First-principles data

1. an intermediate of the gas-phase ligand exchange ZrF4 + BCl3 → ZrClF3 + BCl2F, singlet, with both the old and the new bonds: ωB97X-D3(BJ) B-F internuclear distance for the bond formed in going from reactants to products 1.43 Å, B-F MBO (bond formed on reaction) 0.91